Computed values

We ran GGA-PBE on AlGaN₄Sc₂ (No. 160) and found that its reciprocal of the direction-averaged inverse hole effective mass is 0.652 m0, its Voigt–Reuss–Hill shear modulus is 127.1 GPa, its modulus of elasticity (Hill average) is 317.1 GPa, its stiffness matrix element C11 is 419.7 GPa and its stiffness matrix element C12 is 121.7 GPa.

When Ba₃O₉SnZr₂ (No. 123) is calculated with GGA-PBE, the reciprocal of the direction-averaged inverse hole effective mass is 1.178 m0.

When 6H-SeZn (uniaxial strain ∥ [11̄00]: +1.5%) is calculated with r2SCAN meta-GGA, the reciprocal of the direction-averaged inverse hole effective mass is 0.306 m0. When unstrained SeZn (zincblende, F-43m) is measured, the hole mass is 0.6 m_e (300 K).

We ran GGA-PBE on F₁₂Na₄PdPt (No. 166) (remark: doubtful) and found that its reciprocal of the direction-averaged inverse hole effective mass is 7.468 m0.